DFT results

| compound | case | method | remark | core-level As 3d5/2 binding-energy shift (relative to the substrate's own line) [eV] | initial-state part of the As 3d5/2 shift (relative to the substrate's own line) [eV] | final-state (screening) part of the As 3d5/2 shift (relative to the substrate's own line) [eV] |
|---|---|---|---|---|---|---|
| clean InAs(110) surface | surface As atom (bonded to 3 In, and to Hf of the adsorbate; 0.4 Å below the adsorbate-free surface's top heavy atom) beside the adsorbed product of the step HfCl4 → HfCl3* + Cl*, surface coverage 0.64 nm⁻² | r²SCAN ΔSCF on r²SCAN+rVV10 geometries | its lab check passed, but had no case like this; the product may have lower forms | 0.25 | -0.01 | 0.26 |